Simulation summary

Bi₂GeO₅ (No. 15), holes | HSE06 + spin-orbit coupling (remark: The holes are so heavy that they may hop rather than move in bands, which the calculation assumes) | thermopower at room temperature for a doping level of 1e+18 cm⁻³ 750 μV K⁻¹ | thermopower at room temperature for a doping level of 1e+19 cm⁻³ 552 μV K⁻¹ | thermopower at room temperature for a doping level of 1e+20 cm⁻³ 354 μV K⁻¹ | thermopower at room temperature for a doping level of 1e+21 cm⁻³ 157 μV K⁻¹